Simulation summary

MoOF3 in Cm, for T = 300 K by r²SCAN+U+rVV10 → frequency ω at which the normalized cumulative κL reaches 50% 82 cm-1, frequency ω at which the normalized cumulative κL reaches 90% 211 cm-1